Computed values

According to transition-state theory on optB88-vdW//r2SCAN+rVV10 (no better than guessing on published processes), the initial uptake of (cyclopentadienyl)tris(dimethylamido)hafnium with no inhibitor on clean Cu(111) against amorphous HfO2 bearing 6.7 F/nm² (precursor partial pressure 10 Pa) (remark: r2SCAN+rVV10 missed its lab check on sticking probabilities; first steps on ideal surfaces, not a film's selectivity; one patch of a glass that a learned potential made; the limits are for a further step that takes 1 s or no time; the slab has a lower form; this approach missed its lab check on selectivity; uptake on Cu(111) may be too high; uptake on fluorinated HfO2 may be too high) has a lower limit of log10 of the uptake rate on Cu(111) divided by that on fluorinated HfO2 at 350 °C of -1.6 and an upper estimate of the decadic logarithm of the uptake-rate ratio of Cu(111) to fluorinated HfO2 at 350 °C of 0.9.